compound, system, method, remark, "algebraically smallest eigenvalue of Pij, the elastic dipole tensor, in the +4 charge state with EF at the valence-band edge (positive if the crystal expands) [eV]", "intermediate principal double-force moment of the defect (elastic dipole, positive = expansive), charge +4, Fermi level at the top of the valence band [eV]", "largest principal elastic dipole component, q = +4, Fermi level referenced to and set at the VBM (positive sign for lattice dilation) [eV]"
ferroelectric orthorhombic HfO2, "silicon at an interstitial site, in the lowest form on its migration path", HSE06, a rival form or path lies close; not checked against measurements, 9.5, 19.9, 45.9